DFT results

dielectric-dependent range-separated hybrid r²SCAN run on Mo on W's site beside a vacancy of Se in free-standing monolayer 2H-WSe2 finished: stable charge state at midgap Fermi level = 0.00 e, highest stable charge state = 0.00 e, minimum stable defect charge q_min = -1 e
r²SCAN+rVV10 run on interstitial S inside the layer in free-standing monolayer WS2 (2H) under 2% biaxial compression (remark: a further charge may be stable) finished: stable charge state at midgap Fermi level = 0.00 e
dielectric-dependent range-separated hybrid r²SCAN run on isolated Au adatom on a freestanding 2H-phase MoS₂ monolayer biaxially stretched by 2% finished: stable charge state at midgap Fermi level = 0.00 e, highest stable charge state = 1 e, minimum stable defect charge q_min = 0.00 e